DFT results

Compound, Symmetry, experiment, Functional, Volumetric mass density [g/cm³], Energy relative to competing phases [meV per atom], Crystal binding energy relative to isolated atoms [eV/atom]
BaMgF₄, C2/c, BaMgF4 (Cmc21): density = 4.5 g/cm³, r²SCAN, 4.23, 74, 5.16